DFT results

Compound  Theory  Remark  Valence offset (film less substrate) [eV]  Conduction offset (film less substrate) [eV]
WS2(0001) on an AlN(0001)A substrate  r2SCAN+rVV10 with HSE06 band edges  -  0.755  -3.39
CaTiO3(001) on a La2Si2O7(011) substrate  r2SCAN+rVV10 with HSE06 band edges  -  -0.313  -3.34
CsS(010) on a WSe2(0001) substrate, coincidence cell 2  r2SCAN+rVV10 with HSE06 band edges  -  0.615  1.90
c-BN(110) on a GaAs(110) substrate  r2SCAN+rVV10 with HSE06 band edges  -  -2.74  1.74
GdVO4(100) on a Cu2ZnSiS4(010) substrate  r2SCAN+rVV10 with HSE06 band edges  4f levels left out  -2.87  -1.11
rhombohedral Al2O3(01-12) on a BaI2(101) substrate  r2SCAN+rVV10 with HSE06 band edges  -  -2.48  1.82
CdP2(100) on a BeSe(110) substrate  r2SCAN+rVV10 with HSE06 band edges  -  0.563  -0.656
ZnO(11-20) on a BaCu2O2(100) substrate  r2SCAN+rVV10 with HSE06 band edges  -  -0.937  -1.00
TiPtGe(110) on a ZnTe(110) substrate  r2SCAN+rVV10 with HSE06 band edges  -  0.743  0.213
MgMoO4(110) on a LaOF(100) substrate  r2SCAN+rVV10 with HSE06 band edges  -  -0.851  -2.13
InGaAs2(112) [zincblende (110)] on a Bi2Al4O9(100) substrate  r2SCAN+rVV10 with HSE06 band edges  -  2.59  -0.710
Ca4P2O(001) on a hexagonal MoTe2(0001) substrate  r2SCAN+rVV10 with HSE06 band edges  -  0.555  1.38
BaMg2P2(10-11) on an Ag3AsSe3(11-20) substrate, coincidence cell 2  r2SCAN+rVV10 with HSE06 band edges  -  -0.397  0.0126
La2Si2O7(011) on an AlGaN2(100) [wurtzite (11-20)] substrate  r2SCAN+rVV10 with HSE06 band edges  -  -1.60  0.959
AgAlS2(101) on a Ge(110) substrate  r2SCAN+rVV10 with HSE06 band edges  -  -1.62  0.898
Ba3In2O6(001) on a SrS(100) substrate, coincidence cell 2  r2SCAN+rVV10 with HSE06 band edges  -  -0.657  -1.96
Pmc21 InGaN2(110) [wurtzite (10-10)] on P42/mmc PtS(101)  r2SCAN+rVV10 with HSE06 band edges  -  -0.620  -0.592
Pnma LaYO3(001) on F-43m ZnTe(110)  r2SCAN+rVV10 with HSE06 band edges  -  -2.01  2.31
ZnTe(110) on a HfSe3(001) substrate  r2SCAN+rVV10 with HSE06 band edges  -  0.338  1.55
P63/mmc BaAgSb(10-12) on R-3m RbTmS2(10-11)  r2SCAN+rVV10 with HSE06 band edges  4f levels left out  3.01  0.184
LaOBr(001) on a hexagonal MoTe2(0001) substrate  r2SCAN+rVV10 with HSE06 band edges  -  -2.72  1.10
SiC(110) [F-43m] on a CaO2(001) substrate  r2SCAN+rVV10 with HSE06 band edges  -  0.644  -2.24
Cu2CdGeSe4(001) on a SrO(100) substrate  r2SCAN+rVV10 with HSE06 band edges  -  0.703  -3.24
AlSb(110) on a Ga2S3(010) substrate  r2SCAN+rVV10 with HSE06 band edges  -  0.423  -1.00
Li3Sb(110) on a CrN(100) substrate  r2SCAN+rVV10 with HSE06 band edges  -  0.936  0.345
RbTmO2(0001) on a MgO(100) substrate  r2SCAN+rVV10 with HSE06 band edges  4f levels left out  3.79  2.21
CoCr2O4(100) on a monoclinic Ga2O3(100) substrate  r2SCAN+rVV10 with HSE06 band edges  -  0.855  0.540
CsCuO(110) on a Na2S(110) substrate  r2SCAN+rVV10 with HSE06 band edges  -  1.53  0.136
Pnma Sb2Se3(101) on Fd-3m Si(110), fit 2  r2SCAN+rVV10 with HSE06 band edges  -  -0.327  -0.101
Mg2V2O7(001) on a RbHoS2(11-20) substrate  r2SCAN+rVV10 with HSE06 band edges  4f levels left out  -2.44  -1.37
Fm-3m SnTe(111) on Pnma BaSi2O5(100)  r2SCAN+rVV10 with HSE06 band edges  -  4.17  -2.26
Sb2TeSe2(0001) on a MgI2(0001) substrate  r2SCAN+rVV10 with HSE06 band edges  -  1.75  -1.88